monoclinic CdGaSbTe [#8] was studied in PET-MAD-S 1.6 (machine-learned potential), where its volume equals 32.0 Å3/atom.